amorphous InGaZnO4 with a low mass density of 5.53 g cm⁻³, Ga atom (neighbours O at 1.81, 1.84, 1.87 and 1.90 Å; nearest metal Zn at 3.18 Å; 4.14 Å from the defect) at an O vacancy holding one H (charge 0; as H on metal; the missing O was bonded to 4 In; nearest metals In at 2.2 Å, In at 2.3 Å, In at 2.6 Å, In at 2.7 Å and Ga at 3.6 Å) by HSE06 on r2SCAN geometries (remark: a learned potential made the glass; this form is never the stable one in HSE06) => atomic s spin population ρs in the PAW sphere 0.004 electrons, l = 1 projected spin population in the atom's PAW augmentation sphere 0.005 electrons, d-projected spin population within the atomic PAW sphere 0.001 electrons